Relaxed structures from a DFT study of Fe on In's site at the P core of the 30° Shockley partial in InP (F-43m)

They can include metastable forms and reference structures, such as a clean host or a free molecule. Learned potentials proposed many of the starting structures, and made any amorphous part.

The defect in the dipole's cell (FeIn287P288, charge +1, net moment 4 μB), relaxed in r2SCAN:
576
Lattice="22.3452 -20.4671 0.9988 21.172 20.4671 -0.9253 0 0 16.707" pbc="T T T"
P 13.01 9.781 -0.403
In 27.545 7.225 -0.252
P 27.517 9.781 -0.256
In 15.437 10.626 -0.276
In 29.912 10.652 -0.341
P 15.468 13.19 -0.254
P 17.878 6.346 -0.225
P 25.142 6.374 -0.192
In 20.297 7.204 -0.189
P 20.279 9.764 -0.207
In 22.692 10.619 -0.202
P 22.7 13.178 -0.165
In 17.894 14.039 -0.176
In 25.106 14.033 -0.199
In 17.931 3.781 -0.149
In 25.21 3.82 -0.129
P 17.968 16.599 -0.086
P 25.137 16.589 -0.117
In 20.393 17.468 -0.062
Fe 15.831 0.447 0.038
In 22.93 0.414 0.029
P 13.674 -0.415 0.136
P 18.291 -3.822 0.21
In 20.699 -2.983 0.173
In 27.993 -2.985 0.243
In 13.576 -2.991 0.293
P 30.528 -7.233 0.395
P 32.973 -3.75 0.377
In 11.189 -6.55 0.482
In 32.949 -6.336 0.488
P 11.254 -4.031 0.491
P 8.749 -7.273 0.619
In 6.356 -3.009 0.736
In 35.416 -2.948 0.84
P 6.422 -0.445 0.866
In 4.083 0.467 0.99
P 42.958 -0.439 1.091
In 40.563 0.427 1.152
P 4.416 3.003 1.243
P 35.63 -0.406 1.261
In 6.868 3.832 1.303
P 6.925 6.388 1.421
In 35.944 3.903 1.511
P 10.014 -0.636 1.626
P 35.973 6.448 1.554
In 9.364 7.201 1.618
P 11.901 2.918 1.713
P 33.536 3.137 1.705
In 31.143 7.292 1.702
P 31.133 9.836 1.73
In 11.798 10.661 1.666
In 14.325 3.788 1.823
P 14.254 6.353 1.755
P 28.761 6.39 1.831
In 16.67 7.218 1.849
P 16.655 9.778 1.821
In 26.311 10.628 1.839
In 28.813 3.834 1.895
P 21.521 6.371 1.906
In 23.931 7.221 1.896
P 23.904 9.777 1.883
In 19.075 10.627 1.878
P 19.094 13.187 1.915
P 26.31 13.184 1.874
In 21.509 14.042 1.932
P 31.287 -0.455 2.027
P 16.846 -0.38 2.032
P 19.178 2.97 1.958
P 26.422 2.969 1.964
In 21.589 3.816 1.973
P 21.571 16.601 2.023
In 23.983 17.468 1.996
P 24.168 -0.443 2.115
In 12.288 0.411 2.124
In 19.285 0.418 2.108
In 26.565 0.416 2.083
In 21.943 -16.616 2.244
P 19.533 -17.482 2.289
P 22.007 -14.058 2.333
In 24.424 -13.209 2.34
In 21.995 -6.389 2.341
P 21.926 -3.835 2.266
In 24.338 -2.994 2.275
In 17.092 -2.934 2.285
In 33.531 0.667 2.263
In 17.207 -13.184 2.393
P 17.203 -10.632 2.424
P 24.446 -10.65 2.373
In 19.612 -9.785 2.375
In 26.867 -9.808 2.419
P 19.582 -7.23 2.358
P 26.857 -7.247 2.389
In 14.755 -6.394 2.445
P 14.712 -3.836 2.408
P 29.234 -3.839 2.364
In 31.657 -2.973 2.41
In 29.279 -6.401 2.464
In 9.976 -3.101 2.474
P 31.729 -10.689 2.564
In 12.377 -9.811 2.564
P 12.361 -7.262 2.608
P 34.165 -7.227 2.603
In 7.538 -6.434 2.716
In 36.6 -6.41 2.823
P 7.571 -3.882 2.774
In 7.848 0.431 2.801
P 36.661 -3.846 2.91
In 39.11 -3.014 3.009
P 2.982 -0.438 3.092
P 39.372 -0.462 3.227
In 0.591 0.437 3.151
In 36.995 0.392 3.323
P 8.146 2.93 3.375
P 37.109 2.967 3.561
In 10.604 3.72 3.744
P 10.59 6.304 3.727
In 34.776 7.278 3.66
In 32.36 3.999 3.809
P 32.346 6.521 3.796
In 13.011 7.192 3.828
P 13.011 9.771 3.77
In 29.925 10.658 3.831
In 27.551 7.238 3.921
P 27.524 9.793 3.919
In 15.434 10.628 3.9
P 15.459 13.195 3.924
P 15.53 2.968 3.971
P 30.026 2.975 3.973
In 17.954 3.817 4.03
In 25.211 3.822 4.045
P 17.889 6.374 3.953
P 25.149 6.377 3.982
In 20.307 7.222 3.989
P 20.288 9.78 3.969
In 22.701 10.633 3.974
P 22.718 13.193 4.01
In 17.885 14.036 4.005
In 25.128 14.052 3.976
In 30.102 0.403 4.132
P 22.81 2.969 4.069
P 17.948 16.596 4.104
P 25.196 16.614 4.056
In 20.371 17.462 4.12
P 27.726 -0.456 4.209
P 20.549 -0.434 4.188
In 15.675 0.421 4.191
In 22.951 0.418 4.186
P 23.134 -17.473 4.331
In 25.557 -16.612 4.337
In 20.712 -2.983 4.346
In 18.333 -16.619 4.388
P 25.63 -14.055 4.433
In 20.801 -13.202 4.427
P 23.207 -7.241 4.438
In 18.373 -6.376 4.443
P 18.307 -3.818 4.367
P 25.562 -3.847 4.383
In 27.98 -3 4.427
P 13.235 -0.433 4.362
P 18.392 -14.059 4.469
In 28.056 -13.212 4.501
P 20.812 -10.642 4.462
P 28.091 -10.649 4.519
In 16.004 -9.791 4.523
In 23.228 -9.798 4.457
P 15.975 -7.24 4.516
In 25.626 -6.403 4.466
In 13.479 -2.982 4.475
P 13.603 -10.649 4.619
In 30.519 -9.804 4.632
P 30.531 -7.228 4.572
P 32.987 -3.746 4.554
In 11.116 -6.356 4.67
In 32.953 -6.335 4.664
P 11.062 -3.766 4.688
P 8.735 -7.257 4.795
In 6.441 -2.997 4.903
In 35.451 -2.989 5.005
P 6.747 -0.438 4.991
In 4.3 0.428 5.13
In 33.564 0.66 5.203
P 42.886 -0.444 5.282
P 35.811 -0.469 5.436
In 40.501 0.432 5.359
P 4.451 2.982 5.408
In 6.891 3.815 5.461
P 6.937 6.377 5.583
In 35.964 3.905 5.664
P 35.978 6.449 5.735
In 9.37 7.2 5.786
In 11.801 10.659 5.839
P 11.846 2.886 5.926
P 33.567 3.113 5.858
P 14.235 6.354 5.947
In 31.136 7.299 5.905
P 31.129 9.84 5.913
In 14.279 3.79 6.035
In 28.804 3.837 6.042
P 28.755 6.393 6.005
In 16.66 7.214 6.028
P 16.652 9.776 5.996
In 26.31 10.622 6.016
P 19.19 2.976 6.131
P 26.414 2.968 6.139
In 21.599 3.822 6.149
P 21.527 6.376 6.081
In 23.936 7.222 6.07
P 23.903 9.777 6.059
In 19.073 10.625 6.054
P 19.098 13.184 6.088
P 26.3 13.176 6.057
In 21.513 14.043 6.103
P 31.453 -0.396 6.2
P 21.578 16.602 6.188
In 23.989 17.478 6.153
P 16.963 -0.431 6.267
P 24.138 -0.444 6.303
In 19.358 0.425 6.267
In 26.531 0.415 6.285
In 21.93 -16.611 6.425
P 21.919 -3.834 6.449
P 19.518 -17.478 6.469
P 22.001 -14.053 6.511
In 24.418 -13.198 6.518
P 24.446 -10.64 6.549
P 19.575 -7.224 6.539
In 21.99 -6.389 6.521
P 14.711 -3.855 6.534
P 29.255 -3.82 6.539
In 17.101 -2.981 6.454
In 24.331 -2.994 6.455
In 17.211 -13.182 6.57
P 17.203 -10.63 6.608
In 19.61 -9.781 6.554
In 26.869 -9.799 6.599
P 26.864 -7.237 6.566
In 14.758 -6.408 6.604
In 29.288 -6.386 6.641
In 31.678 -2.931 6.58
In 12.113 0.403 6.559
P 31.732 -10.691 6.737
In 12.375 -9.821 6.7
P 12.361 -7.274 6.697
P 34.165 -7.229 6.779
In 7.529 -6.451 6.904
In 9.929 -3.1 6.915
In 36.598 -6.408 7.01
P 7.531 -3.904 6.996
P 36.648 -3.843 7.114
In 39.091 -2.996 7.197
P 3.009 -0.426 7.185
In 7.687 0.445 7.228
In 0.614 0.437 7.271
P 39.297 -0.439 7.441
In 36.91 0.466 7.571
P 8.095 2.964 7.579
P 9.939 -0.628 7.74
P 37.1 3.014 7.751
In 34.762 7.287 7.836
In 10.565 3.741 7.943
P 10.579 6.32 7.908
P 13.01 9.784 7.95
In 32.357 3.902 7.96
P 32.355 6.453 7.964
In 13.001 7.21 8.013
In 29.908 10.643 8.012
P 15.558 2.975 8.149
P 29.996 3.001 8.141
P 17.896 6.388 8.129
In 27.544 7.222 8.102
P 20.286 9.783 8.147
P 27.513 9.776 8.098
In 15.437 10.628 8.077
P 15.469 13.192 8.099
In 30.176 0.459 8.245
P 22.809 2.967 8.25
In 17.97 3.837 8.202
In 25.211 3.82 8.225
P 25.141 6.374 8.162
In 20.314 7.227 8.164
In 22.699 10.628 8.151
P 22.701 13.185 8.189
In 17.895 14.04 8.177
In 25.107 14.036 8.154
P 25.133 16.591 8.237
P 17.968 16.6 8.268
In 20.394 17.469 8.292
P 20.528 -0.43 8.397
P 27.784 -0.436 8.363
In 15.861 0.443 8.39
In 22.933 0.414 8.383
P 23.143 -17.474 8.496
In 25.567 -16.614 8.496
In 20.698 -2.981 8.527
P 13.525 -0.481 8.493
In 18.338 -16.611 8.573
P 18.394 -14.053 8.649
P 25.635 -14.057 8.598
In 20.802 -13.195 8.607
P 20.815 -10.635 8.64
In 23.231 -9.793 8.636
P 23.211 -7.235 8.615
In 18.361 -6.381 8.629
In 25.63 -6.394 8.641
P 18.29 -3.824 8.562
P 25.57 -3.836 8.558
In 13.55 -3.036 8.646
In 27.989 -2.984 8.596
In 28.064 -13.224 8.667
P 28.093 -10.658 8.692
In 15.986 -9.789 8.702
P 15.955 -7.235 8.699
P 30.529 -7.234 8.749
P 32.974 -3.752 8.731
P 13.575 -10.626 8.797
In 30.52 -9.81 8.807
In 11.177 -6.567 8.836
In 32.95 -6.339 8.841
P 11.228 -4.052 8.846
P 8.738 -7.283 8.973
In 6.35 -3.006 9.09
In 35.416 -2.949 9.194
P 6.398 -0.443 9.225
In 4.065 0.469 9.344
P 42.958 -0.438 9.445
In 40.563 0.427 9.505
P 35.63 -0.406 9.614
P 4.412 3.004 9.597
In 6.865 3.832 9.659
P 6.925 6.388 9.775
In 35.944 3.903 9.865
P 35.973 6.448 9.908
P 9.982 -0.638 9.984
In 9.364 7.2 9.973
In 11.799 10.66 10.022
P 11.897 2.92 10.073
P 33.535 3.137 10.059
P 14.248 6.379 10.12
In 31.142 7.289 10.057
P 31.131 9.832 10.084
In 14.307 3.822 10.207
In 28.812 3.832 10.25
P 28.76 6.388 10.185
In 16.671 7.228 10.207
P 16.656 9.786 10.177
P 23.905 9.779 10.237
In 19.076 10.632 10.234
In 26.311 10.627 10.194
P 26.307 13.183 10.228
P 19.183 2.976 10.312
P 26.42 2.968 10.318
In 21.594 3.822 10.328
P 21.525 6.377 10.26
In 23.934 7.223 10.251
P 19.095 13.191 10.27
In 21.51 14.044 10.287
P 31.286 -0.455 10.378
In 26.559 0.415 10.439
P 21.57 16.603 10.377
In 23.983 17.469 10.352
P 24.159 -0.441 10.478
In 12.251 0.411 10.498
In 19.343 0.428 10.495
P 19.532 -17.481 10.642
In 21.942 -16.615 10.597
P 21.921 -3.832 10.623
In 24.335 -2.992 10.631
P 16.941 -0.419 10.559
In 33.531 0.666 10.616
P 22.006 -14.057 10.685
In 17.207 -13.183 10.747
In 24.424 -13.209 10.693
P 24.445 -10.649 10.725
In 19.609 -9.778 10.732
P 19.576 -7.221 10.72
P 26.856 -7.247 10.741
In 21.991 -6.387 10.697
P 29.233 -3.839 10.716
In 17.101 -2.971 10.659
P 17.202 -10.63 10.779
In 26.867 -9.808 10.771
In 14.753 -6.401 10.8
In 29.278 -6.401 10.816
P 14.71 -3.846 10.76
In 9.965 -3.102 10.828
In 31.656 -2.973 10.762
P 31.73 -10.69 10.918
In 12.375 -9.817 10.918
P 12.358 -7.268 10.96
P 34.166 -7.228 10.957
In 7.535 -6.436 11.069
P 7.563 -3.885 11.128
In 36.601 -6.41 11.178
In 7.831 0.429 11.154
P 36.662 -3.846 11.264
In 39.111 -3.014 11.364
P 2.978 -0.437 11.452
In 0.588 0.437 11.508
P 39.372 -0.462 11.581
In 36.995 0.391 11.677
P 8.142 2.928 11.73
P 37.109 2.967 11.915
In 34.777 7.278 12.014
In 10.601 3.721 12.103
P 10.588 6.305 12.085
P 13.01 9.775 12.131
In 32.361 3.999 12.163
P 32.346 6.521 12.15
In 13.008 7.198 12.196
In 29.925 10.657 12.185
P 15.529 2.967 12.334
P 30.027 2.974 12.327
P 17.889 6.374 12.307
P 25.149 6.377 12.337
In 20.306 7.221 12.342
In 27.551 7.238 12.276
P 20.288 9.78 12.323
P 27.524 9.792 12.274
In 15.434 10.629 12.257
In 22.701 10.633 12.329
P 15.459 13.195 12.28
In 25.128 14.052 12.331
P 22.81 2.969 12.425
In 17.951 3.817 12.384
In 25.21 3.822 12.4
P 22.718 13.193 12.364
In 17.885 14.037 12.361
P 25.197 16.614 12.411
In 30.102 0.402 12.485
P 17.948 16.597 12.459
In 20.371 17.462 12.475
P 27.726 -0.456 12.562
P 20.552 -0.432 12.587
In 15.669 0.425 12.635
In 22.954 0.418 12.562
P 23.133 -17.473 12.684
In 18.333 -16.619 12.742
In 25.555 -16.612 12.691
P 25.562 -3.847 12.736
In 20.712 -2.982 12.708
P 13.23 -0.438 12.723
P 18.392 -14.059 12.822
P 25.63 -14.055 12.786
In 20.801 -13.201 12.78
P 20.812 -10.642 12.815
In 23.229 -9.798 12.81
P 23.206 -7.241 12.791
In 18.371 -6.37 12.814
In 25.626 -6.404 12.818
P 18.303 -3.81 12.756
In 13.479 -2.987 12.827
In 27.98 -3.001 12.78
In 28.056 -13.211 12.854
P 28.091 -10.648 12.871
In 16.004 -9.79 12.879
P 15.974 -7.239 12.874
P 30.531 -7.228 12.925
P 32.987 -3.746 12.906
P 13.603 -10.649 12.974
In 30.519 -9.803 12.985
In 11.115 -6.359 13.021
In 32.953 -6.334 13.017
P 11.062 -3.769 13.037
P 8.735 -7.258 13.148
In 6.442 -2.998 13.259
In 35.451 -2.989 13.359
P 6.749 -0.439 13.351
In 4.302 0.427 13.488
P 42.886 -0.444 13.64
In 33.565 0.66 13.553
In 40.501 0.431 13.714
P 35.811 -0.469 13.79
P 4.45 2.982 13.762
In 6.889 3.815 13.814
P 6.935 6.378 13.937
In 35.964 3.905 14.018
P 35.979 6.449 14.089
In 9.367 7.202 14.141
P 33.568 3.113 14.211
In 11.798 10.663 14.196
P 11.854 2.884 14.282
P 14.237 6.339 14.309
In 31.138 7.301 14.259
P 31.131 9.842 14.267
In 14.294 3.77 14.417
In 28.805 3.839 14.396
P 21.522 6.37 14.435
P 28.756 6.394 14.359
In 16.658 7.207 14.385
In 23.932 7.219 14.424
P 16.651 9.77 14.352
P 23.902 9.775 14.413
In 19.072 10.62 14.41
In 26.309 10.622 14.37
P 19.098 13.181 14.442
P 26.303 13.177 14.411
P 19.181 2.97 14.485
P 26.416 2.969 14.494
In 21.592 3.816 14.504
In 21.512 14.041 14.458
P 21.579 16.601 14.542
In 23.99 17.477 14.508
P 31.455 -0.396 14.552
In 26.539 0.416 14.642
P 24.149 -0.446 14.666
In 19.307 0.42 14.651
P 19.518 -17.478 14.822
In 21.93 -16.612 14.778
P 21.924 -3.837 14.806
In 24.335 -2.996 14.811
In 17.087 -2.937 14.834
P 16.869 -0.369 14.792
P 22.002 -14.054 14.863
In 17.212 -13.182 14.924
In 24.418 -13.198 14.872
P 24.446 -10.641 14.902
In 19.612 -9.784 14.909
P 19.579 -7.228 14.898
P 26.865 -7.238 14.918
In 21.993 -6.391 14.877
P 14.711 -3.847 14.889
P 29.256 -3.82 14.891
In 31.679 -2.93 14.933
In 12.157 0.408 14.932
P 17.204 -10.63 14.963
In 26.869 -9.799 14.952
P 12.363 -7.27 15.05
In 14.759 -6.401 14.96
In 29.289 -6.387 14.994
P 31.73 -10.689 15.091
In 12.376 -9.818 15.054
P 34.164 -7.226 15.134
In 7.532 -6.448 15.258
P 7.541 -3.9 15.35
In 9.942 -3.098 15.267
In 36.597 -6.407 15.365
P 36.648 -3.843 15.468
P 3.014 -0.428 15.542
In 39.091 -2.996 15.551
In 0.618 0.437 15.627
In 7.714 0.448 15.578
P 39.297 -0.439 15.795
In 36.909 0.466 15.924
P 8.1 2.968 15.93
P 9.977 -0.623 16.093
P 37.1 3.014 16.104
In 34.763 7.289 16.19
In 10.57 3.742 16.293
In 32.359 3.903 16.313
P 10.579 6.321 16.261
P 32.357 6.455 16.317
In 13.003 7.207 16.366
P 15.548 2.799 16.5
P 29.998 3.002 16.494
In 30.182 0.46 16.599
P 22.808 2.966 16.603
P 20.527 -0.434 16.749
P 27.793 -0.436 16.717
P 23.144 -17.474 16.85
In 18.338 -16.612 16.927
In 25.568 -16.615 16.85
P 25.576 -3.839 16.912
P 18.395 -14.054 17.002
P 25.634 -14.058 16.952
In 20.804 -13.199 16.96
In 28.063 -13.224 17.021
P 28.092 -10.658 17.046
P 20.818 -10.641 16.992
In 23.233 -9.796 16.99
P 23.215 -7.239 16.968
In 18.362 -6.378 16.984
In 25.633 -6.396 16.995
In 15.987 -9.788 17.056
P 15.956 -7.232 17.053
P 13.576 -10.624 17.151
In 30.519 -9.809 17.161
